- LuInI6 (C2): PBEsol+D3 hole effective mass mh* harmonically averaged over directions 0.980 m0